Computed values

crystal; space group; functional; result
monoclinic Ni13Al4Sb2Si2O28; C2/m, no. 12; r2SCAN+U; "Ni-projected spin moment magnitude from a calculation with spin-orbit coupling 1.69 μB; total spin mag. moment incl. SO coupling 13.99 μB per formula unit"
tetragonal Sc2CuAl8; P4/mmm, no. 123; r²SCAN; "scandium 3d occupation number per atom 2.2; Sc 3d-band center vs. EF (occupied states) -2.22 eV; copper 3d occupation number per atom 9.7; Cu 3d-band center vs. EF (occupied states) -4.84 eV; aluminum 3p occupation number per atom 2.2; Al 3p-band center vs. EF (occupied states) -3.83 eV"